## RbKRuCl₆ (P312)
r2SCAN+rVV10 results
cell volume per atom: 31.8 Å3/atom

## SrZn(CN₂)₂ (Cmcm)
r²SCAN results
C44: 7.2 GPa
C55: 23.8 GPa
C66: 4.4 GPa

## Tl₃U₃SnS₈ (R3̄m)
HSE06 results
calculated energy gap: 0.70 eV

## ZrTi₂Al (P4/mmm)
r²SCAN results
cell volume per atom: 18.3 Å3/atom

## AgInSnS4 (Imma)
r²SCAN results
linear pressure coefficient of Eg: 50.4 meV/GPa
calculated volumetric deformation potential of the energy gap: -3.56 eV
calculated rate of change of the minimum vertical gap with the natural logarithm of volume: -3.78 eV
modulus of hydrostatic compression: 70.6 GPa

## CuGeON (Pmc2₁)
r²SCAN results
DOS effective mass md* of the conduction band: 0.53 m_e
300 K effective density of conduction-band states NC: 9.7e+18 per cm³
gap to the next-higher conduction band: 1.03 eV
effective mass (holes): 1.2 m_e
valence-band density-of-states effective mass: 2.1 m_e
VB effective density of states at 300 K: 7.9e+19 per cm³

## InSeS (P21/c)
r2SCAN+rVV10 shifted to the HSE06 gap results
refractive index at 589 nm at 10° to the c axis: 2.87
n (E ∥ b, λ = 589 nm): 2.95
principal refractive index at 589 nm (12° from a): 3.14

## Cu7ZnAl4 (P-1)
r²SCAN results
C24: 0.4 GPa
C25: -2.7 GPa
C26: -39.4 GPa
C34: -0.9 GPa
C35: 3.1 GPa
C36: 42.2 GPa